Computed values

DFT-PBEsol run on tetragonal Ta3Ru5B2 (No. 127) finished: E_f = -0.53 eV/atom
r2SCAN+U+rVV10 run on monoclinic MnCrO3(SeO3) (No. 4) finished: E_f = -1.47 eV/atom
r2SCANh run on LiZnP (F-43m) finished: E_f = -0.68 eV/atom
DFT-r2SCAN run on triclinic Cu7Zn4Sn (No. 2) finished: E_f = -0.03 eV/atom
r2SCAN+rVV10 run on monoclinic NaSi (No. 15) finished: E_f = -0.06 eV/atom
r2SCAN+rVV10 run on monoclinic Sb3AsTe6 (No. 8) finished: E_f = -0.09 eV/atom
r2SCAN+rVV10 run on orthorhombic ordered SbTe0.5S2.5 (No. 59) finished: E_f = -0.12 eV/atom
DFT-PBEsol run on monoclinic Zr6Sb2N (No. 12) finished: E_f = -0.90 eV/atom